DFT results

## In2O3 (Ia-3) at a substitutional P doping level of 1.9×10²¹/cm³ (6.25% of In positions), ordered array of neutral impurities, 6 nearest-neighbor O, pure host's r2SCAN lattice, local symmetry 2, spin-orbit coupling neglected
r2SCAN results
remark: not checked against measurements; the host is distorted throughout the cell
folding-corrected band slope dE/dk at the Fermi surface relative to the undoped band's: 0.97
fraction of spectral weight remaining in the unfolded band at the Fermi surface (FS): 73 %
fraction of the band's weight on phosphorus at the Fermi surface: 0.8 %
Fermi-surface band character from the original atom on the dopant site, before substitution: 3.3 %